We ran ωB97M-V//ωB97X-D3(BJ) on gaseous SnF4(OH2) (name: aquatetrafluorotin) and found that its F 2p contribution to the orbital from which the electron is removed in vertical ionisation is 73 %, its O 2p contribution to the orbital from which the electron is removed in vertical ionisation is 26 % and its root-mean-square radius of the orbital emptied on vertical ionisation is 2.1 angstrom.

When a S adatom on Ru(0001) is calculated with r²SCAN+rVV10 (remark: the program warned about an electronic state), the d_min(adatom–Ru) at the saddle point of the lowest-energy hopping path is 2.26 angstrom, the adatom z coordinate at the saddle point of the easiest hop, with the clean surface's topmost atom at z = 0 is 1.79 angstrom, the q_Bader at the saddle point of the easiest hop is -0.50 e and the adatom spin moment magnitude (Hirshfeld) at the lowest-barrier hopping saddle point is 0.00 μB.

We ran DFT-r2SCAN on a Ga atom (bonded to 4 O; 4.00 Å from the defect) at an O vacancy (charge 0; the missing O was bonded to 2 In and 1 Ga; nearest metals Ga at 1.7 Å, In at 1.9 Å, In at 2.0 Å, Ga at 3.7 Å and In at 3.7 Å) in a-In-Ga-O (cation ratio In:Ga = 1:1) (remark: such values missed their lab check; a learned potential made the glass; the structure isn't a minimum in HSE06) and found that its nuclear quadrupole coupling constant C_Q of ⁷¹Ga is -19.4 MHz and its asymmetry parameter of the nuclear quadrupole interaction is 0.57.

When surface decomposition of N(CH3)2* to CH3NCH2* + H* on the Si termination of NbSi2(10-12) is calculated with optB88-vdW//rev-vdW-DF2 (remark: the same calculation in rev-vdW-DF2 missed its lab check), the ETS − EIS, with the adsorbed reactant as initial state is 1.45 eV.

We ran DFT (LDA) on a parallel bilayer of WSe2 in AbA BcB stacking (under a vertical pressure of 8 GPa, sites lettered from the bottom, anions in capitals) (remark: not checked against measurements) and found that its interlayer spacing d (between the facing atomic planes) is 2.605 angstrom, its potential step (top vacuum minus bottom vacuum) is -145.8 mV, its interlayer C-mode frequency (rigid-layer approximation) is 31.2 cm-1, its layer-breathing phonon frequency with the layers treated as rigid is 53.1 cm-1, its splitting between the two highest valence bands at K is 190 meV and its average electrostatic potential at the top-layer atoms relative to the bottom-layer atoms is -140.5 mV.

We ran r²SCAN + T-matrix and Boltzmann transport on a tantalum substitutional on indium (Ta_In) in zinc-blende InP (F-43m, #216) (charge state +2, free-carrier scattering neglected) (remark: this method missed its lab check on dopants that give free carriers; the defect's scattering is probably a little low) and found that its κ_lat(300 K) at a defect concentration of 1×10¹⁷ cm⁻³ is 64.0 W/m·K, its lattice component of the thermal conductivity at 300 K with 1 × 10¹⁸ defects per cm³ is 62.2 W/m·K, its 300 K lattice thermal conductivity at a defect density of 1E19 cm-3 is 50.0 W/m·K, its phonon thermal conductivity at 300 K and a defect density of 1 × 10²⁰ cm⁻³ is 24.4 W/m·K and its 300 K lattice thermal conductivity at a defect density of 1E21 cm-3 is 10.1 W/m·K.

We ran r²SCAN+rVV10 on a C atom (in C2H6HfO2; bonded to 3 H and O; 3.2 Å above the adsorbate-free surface's top heavy atom) of the adsorbed product of the step O-H* + O-Hf(OMe)3* → (O)2Hf(OMe)2* + MeOH (earlier: Hf(OMe)4 monomer binds at O-H and loses OMe as MeOH) on amorphous SiO2 with 4.1 OH groups/nm² (at a coverage of 0.69/nm²) (remark: one small patch, and a learned potential made the glass; the surface is metastable, as it has a lower form; the product may have lower forms) and found that its bond distance R(C–H) is 1.09 angstrom and its bond distance R(C–O) is 1.41 angstrom.

We ran rev-vdW-DF2 on O absorbed interstitially just beneath the IrAl(110) surface with Al/Ir termination (weakest-bound O at 9.8 atoms/nm² (5/cell), most stable subsurface site at depth ≤ 2.15 Å, others still adsorbed) (remark: this method missed its lab check on pure metals) and found that its energy relative to the adsorbed state O* is 1.62 eV.

We ran DFT-r2SCAN on a C vacancy near the interface of SiO2 on 4H-SiC(11-20) (3.8 Å into the 4H-SiC from interface 2, at a site bonded to 4 Si) (remark: one site in one model; a nearby site is lower; a lower state of another sort isn't counted; includes a wider rearrangement of the stack; the same calculation in HSE06 missed its lab check) and found that its effective correlation energy U for defect charge q = +1 is -0.32 eV and its effective correlation energy U for defect charge q = 0 is 1.70 eV.

We ran PBE0-D3(BJ)//ωB97X-D3(BJ) on the removal of one iodine atom from an isolated SnFI2 molecule to leave SnFI (remark: not checked against measurements) and found that its bond cleavage energy at 0 K is 0.96 eV.

When an In atom (bonded to 5 O at 2.11 to 2.24 Å) in amorphous In-Zn oxide (In:Zn = 1:1) (defect-free, quenched sample 4) is calculated with r²SCAN with semicore states (remark: such values missed their lab check, which had only other elements; a learned potential made the glass), the ¹¹⁵In quadrupolar coupling constant C_Q is 187 MHz.

We ran optB88-vdW//rev-vdW-DF2 on TiCpCl3 adsorbed on Si-terminated C54-TiSi2(111) precovered with 8.8 Cl per nm² (supercell area of 1.36 nm²) (remark: the same calculation in rev-vdW-DF2 missed its lab check on clean surfaces; the surface itself rearranges; the layer rearranges into a lower form than its reference; the search may have missed a lower arrangement of the layer; may include a further rebuilding of the surface) and found that its adsorption energy E_ads (negative = bound) is -0.81 eV and its adsorption energy relative to that on the clean surface (positive = destabilized) is -0.10 eV.